Simulation summary

DD-PBE0 on HSE06 geometries gives a Ni_Si center in zinc-blende Si0.5Ge0.5 (an ordered alloy, charge +1, spin 1/2, about C3v symmetry, nucleus: Si with 4 Ge at 2.40 Å, 7.86 Å from the atom with the most spin, mean of 3 alike) (remark: sensitive to the k-mesh; rough, as it's sensitive to the k-mesh; the isotropic part lacks core polarization) an isotropic ²⁹Si hyperfine coupling a of -2.54 MHz and an axial ²⁹Si hyperfine coupling b (A∥ = a + 2b) of -1.18 MHz.
LAK on r²SCAN+rVV10 geometries predicts that R3m γ-InSe with 6.25% Zn_In (Zn concentration 1.1×10²¹ cm⁻³) (bulk layered crystal, periodic array of neutral dopants, site beside 3 Se and 1 In (in its layer's lower half, along z), at the undoped r2SCAN+rVV10 lattice, site symmetry 3m, no spin-orbit coupling) (remark: the same calculation in HSE06 missed its lab check; another form is close in energy, and other methods may prefer it) has an optical effective mass along c (undoped host with as many holes in rigid bands) of 0.335 m_e and an optical effective mass perpendicular to c (undoped host with as many holes in rigid bands) of 1.39 m_e.
PBEsol on r²SCAN geometries gives Re migration by the vacancy mechanism in MoSi2 in I4/mmm (on Mo's site, paired with a vacancy of Mo) (remark: not checked against measurements; a structure wasn't relaxed in its final electronic state; an upper bound; activation energies built on it missed their lab check) a migration barrier (within the (001) plane) of 6.41 eV, a upper bound on the migration barrier (in all three dimensions) of 9.10 eV and a top of the highest hop in which the guest moves (above the lowest guest-vacancy pair) of 6.41 eV.
DD-PBE0 on HSE06 geometries gives a Cu_Mg center in rock-salt MgO (charge 0, spin 1/2, about D4h symmetry, nucleus: O with 5 Mg at 2.06 to 2.10 Å and 1 Cu at 2.16 Å, 2.16 Å from the atom with the most spin, mean of 4 alike) an isotropic ¹⁷O hyperfine coupling a of -9.26 MHz, an axial ¹⁷O hyperfine coupling b (A∥ = a + 2b) of -4.09 MHz, a quadrupole coupling eQVzz/h of ¹⁷O of -0.95 MHz and a net spin on the atom (in its Voronoi cell) of 0.016 electrons.
DFT-HSE06 predicts that Mg on Sc's site next to N on O's site in cubic Sc2O3 in Ia-3 (in its lowest form at each charge) (remark: the supercell may bias an open shell's anisotropy; not checked against measurements) has a change in formation energy at a hydrostatic volume change of -1.5% (charge +2, Fermi level at the valence band top) of 90 meV, a change in formation energy at a hydrostatic volume change of +1.5% (charge +2, Fermi level at the valence band top) of -97 meV, a change in formation energy at -2% biaxial strain in the (001) plane in the most favourable orientation (charge +2, Fermi level at the valence band top) of 109 meV, a change in formation energy at +2% biaxial strain in the (001) plane in the most favourable orientation (charge +2, Fermi level at the valence band top) of -55 meV, a change in formation energy at -1% strain under uniaxial stress along [110] in the most favourable orientation (charge +2, Fermi level at the valence band top) of -13 meV and a change in formation energy at +1% strain under uniaxial stress along [110] in the most favourable orientation (charge +2, Fermi level at the valence band top) of -18 meV.
DD-PBE0 on HSE06 geometries gives an Ir_Ga center in wurtzite GaN in P63mc (charge +1, spin 1/2, about Cs symmetry, nucleus: Ga with 4 N at 1.93 to 1.94 Å, 3.26 Å from the atom with the most spin, mean of 2 alike) a quadrupole coupling eQVzz/h of ⁶⁹Ga of 9.14 MHz and a net spin on the atom (in its Voronoi cell) of 0.013 electrons.
optB88-vdW//rev-vdW-DF2 predicts that the reaction Rh(CH3C(O)CHC(CH2)O)(acac)2* → Rh(acac)2* + CH3C(O)CHC(CH2)O* on Rh(111) precovered with 23.5 B per nm² (1.57 nm² cell, acac: acetylacetonate) (remark: the same calculation in rev-vdW-DF2 missed its lab check on clean surfaces' barriers; the surface itself rearranges; the layer rearranges into a higher form than its reference, and a lower one may exist; the layer has a lower arrangement that the search missed; counts from the reactant's rearranged layer; the search may have missed a lower arrangement of the layer) has a reverse activation barrier from the separately adsorbed products of 3.31 eV.
DFT-HSE06 predicts that an Al_N center in wurtzite AlN in P63mc (net spin 3 μB at charge +1 and 2 μB at charge 0) (remark: such values missed their lab check) has an emission width at 0 K (hole capture at charge 0) of 0.49 eV.